Computed values

crystal; space group; case; functional; remark; result
ZnIn₂; I4/mcm; -; LDA; -; ΔH_f 0.0 eV atom⁻¹
Mg₂CdZnTe₄; Amm2; -; r2SCAN; -; "length of lattice vector a 4.520 Å; unit-cell parameter b 9.064 Å; unit-cell edge length c 12.81 Å; D_calc 4.661 g/cm3; average nearest-neighbor distance ⟨d_NN⟩ 2.731 Å"
AgSn₂; Fm3̄m; (111) in-plane biaxial strain of +1.6%, no out-of-plane cell relaxation; PBEsol; doubtful; "DOS within ~0.2 eV of E_F 0.542 states/eV per atom; mean Fermi speed 10.16 10⁵ m/s"
Ca₃AlO; Pm3̄m; -1% uniaxial strain parallel to [110]; HSE06; -; lowest optical phonon frequency at Γ (imaginary shown as negative) 151.6 1/cm
CaRh₂GeP; I4mm; constrained to the BaRh₂GeP lattice; BEEF-vdW; -; DOS within ~0.2 eV of E_F 0.388 states/eV per atom
Al₄PSb₃; Amm2; -; r2SCAN; -; "D_calc 3.872 g/cm3; average nearest-neighbor distance ⟨d_NN⟩ 2.533 Å; length of lattice vector a 4.240 Å; unit-cell parameter b 8.493 Å; unit-cell edge length c 12.01 Å; average Al-site bond length (4 nearest neighbors) 2.602 Å"
MgZn2O3; P3m1; +4.5% biaxial strain in the (0001) plane; PBEsol; without LO-TO splitting; ω_max(Γ) 551 1/cm
SrNiTeO₆; P312; -; PBEsol; doubtful; "mean electronic dielectric constant ε_∞ 5.581; directionally averaged long-wavelength refractive index 2.362"